First-principles data

1. BN (F-43m), O on N's site, charge 0, spin 1/2, about Td symmetry, nucleus: B with 4 N at 1.56 to 1.57 Å, 2.56 Å from the atom with the most spin, mean of 12 alike: r2SCAN on HSE06 geometries (remark: this charge is never the stable one; may not be the lowest state of this charge; not fully relaxed; the cell is far too small for this state) C_Q(¹¹B) 0.17 MHz, spin density integrated over the atom's Voronoi cell 0.010 electrons